DFT results

We ran HSE12s on Fe2S3N [C2/m] (C2/m configuration, 0% heteroatomic pairs) and found that its magnetic moment per atom is 0.2 μ_B/atom. We ran rev-vdW-DF2 on MnPdSeS3 [Cm] (uniaxial strain ∥ [010]: -0.8%) and found that its magnetic moment per atom is 0.4 μ_B/atom. We ran GGA-PBEsol on Co3Sn2 [P4/mmm] (in the unit cell of Co3Ga2) (remark: doubtful) and found that its magnetic moment per atom is 0.2 μ_B/atom. When Mn3AlTe6 [Pm] (at p = 1.5 GPa) is calculated with HSE, the magnetic moment per atom is 1.2 μ_B/atom. We ran DFT-LDA on Fe5Al3 [Im-3m] (under biaxial strain of +1% in the (001) plane) and found that its magnetic moment per atom is 0.5 μ_B/atom. We ran TPSS on Sr2RuRhO6 [R-3] and found that its magnetic moment per atom is 0.3 μ_B/atom. When Ba2LaRuO6 [R-3] is calculated with mBJ, the magnetic moment per atom is 0.3 μ_B/atom. We ran SOGGA11 on MnCo4Ga3 [P4/mmm] (remark: doubtful) and found that its magnetic moment per atom is 0.6 μ_B/atom.